First-principles data

The F_i defect in zirconia (ZrO2) [#29] was studied in DD-RSH-CAM, where its distance from the F atom to its nearest neighbour, Zr (charge -1) equals 2.18 Å.